Q: What does LDA give for PdV2Se6 (space group C2/m)?
A: The mean density of states in a window of roughly ±0.2 eV centred on EF is 0.695 states/eV per atom.

Task: estimate the PBEsol result for Y8AlSb3Te4 (space group R-3m).
Answer: cell volume per atom 28.3 A^3/atom